Simulation summary

triclinic Ac1 Ba1 O6 Sc1 Zr1 in No. 1 | DFT (r2SCAN) | formation energy with respect to competing phases: 19 meV atom⁻¹
orthorhombic lead hafnate in No. 55 | DFT (r2SCAN) (remark: with spin-orbit coupling) | formation energy with respect to competing phases: 35 meV atom⁻¹
CuZn4O5 in I-4 | r²SCAN+U | formation energy with respect to competing phases: 75 meV atom⁻¹
orthorhombic diniobium nitride in No. 58 | DFT (r2SCAN) | formation energy with respect to competing phases: 37 meV atom⁻¹ | electronic density of states at the Fermi level N(E_F): 0.45 per eV per atom
orthorhombic Mg3 Te4 Tl2 in No. 72 | r²SCAN+rVV10 (remark: with spin-orbit coupling) | formation energy with respect to competing phases: 67 meV atom⁻¹
triclinic As4 Pd1 S2 Se6 Tl2 in No. 2 | r²SCAN+rVV10 | formation energy with respect to competing phases: 28 meV atom⁻¹
orthorhombic Ge1 In1 P1 Si1 in No. 31 | r²SCAN+rVV10 | formation energy with respect to competing phases: 32 meV atom⁻¹ | cohesive energy: 3.91 eV atom⁻¹
monoclinic As2 La16 O16 Se2 Te3 in No. 12 | r²SCAN+rVV10 | formation energy with respect to competing phases: 99 meV atom⁻¹ | cohesive energy: 6.60 eV atom⁻¹
monoclinic C1 N10 O6 Sc17 in No. 12 | DFT (r2SCAN) | formation energy with respect to competing phases: 13 meV atom⁻¹ | electronic density of states at the Fermi level N(E_F): 0.17 per eV per atom
tetragonal Al1 In1 Mg1 S4 in No. 82 | DFT (r2SCAN) | formation energy with respect to competing phases: 30 meV atom⁻¹
orthorhombic astatine monobromide in No. 36 | r²SCAN+D4 (remark: with spin-orbit coupling) | formation energy with respect to competing phases: 102 meV atom⁻¹
rhombohedral Al1 N8 Si2 Ti4 in No. 160 | DFT (r2SCAN) | formation energy with respect to competing phases: 78 meV atom⁻¹ | electronic density of states at the Fermi level N(E_F): 0.21 per eV per atom
monoclinic Pd1 S1 Se1 in No. 9 | r²SCAN+rVV10 | formation energy with respect to competing phases: 21 meV atom⁻¹
trigonal B4 C3 Sc1 Zr4 in No. 164 | DFT (r2SCAN) | formation energy with respect to competing phases: 42 meV atom⁻¹ | cohesive energy: 7.16 eV atom⁻¹ | electronic density of states at the Fermi level N(E_F): 0.16 per eV per atom
KNaV2Mo2O12 in P1 | r²SCAN+rVV10 | formation energy with respect to competing phases: 75 meV atom⁻¹
trigonal La1 Mg2 N4 V1 in No. 152 | DFT (r2SCAN) | formation energy with respect to competing phases: 14 meV atom⁻¹
triclinic F6 Ge1 O18 S8 Te2 in No. 2 | HSE06+D3 | formation energy with respect to competing phases: 26 meV atom⁻¹
tetragonal Cu1 Ga1 Hg1 Te4 Zn1 in No. 82 | DFT (r2SCAN) | formation energy with respect to competing phases: 13 meV atom⁻¹
Li5Al10Nb3V2N20 in P21 | DFT (r2SCAN) | formation energy with respect to competing phases: 37 meV atom⁻¹
ReAlSi in I4mm | r²SCAN+rVV10 | formation energy with respect to competing phases: 14 meV atom⁻¹
rhombohedral Ge2 P4 Ta1 in No. 160 | r²SCAN+D4 | formation energy with respect to competing phases: 98 meV atom⁻¹ | electronic density of states at the Fermi level N(E_F): 0.33 per eV per atom
monoclinic Ga1 O2 Tl1 in No. 5 | r²SCAN+rVV10 | formation energy with respect to competing phases: -11 meV atom⁻¹
hexagonal Al2 Hg1 S2 in No. 187 | r²SCAN+rVV10 (remark: with spin-orbit coupling) | formation energy with respect to competing phases: 84 meV atom⁻¹
rhombohedral Cu1 Sb1 Se1 Sn2 Te3 in No. 160 | DFT (r2SCAN) | formation energy with respect to competing phases: 52 meV atom⁻¹